We ran PBEsol on NbO2 (I41/amd) (uniaxially strained by -1.5% along [001]) and found that its cell parameter a is 4.005 angstrom, its c lattice constant is 8.582 angstrom, its ρ is 6.027 g/cm^3, its mean NN distance is 2.003 angstrom, its minimum first-shell distance around O is 2.003 angstrom and its first-shell O bond distance (max.) is 2.125 angstrom. In the lab, unstrained NbO2 (tetragonal, I41/a) shows a density of 5.9 g/cm³ (theoretical density).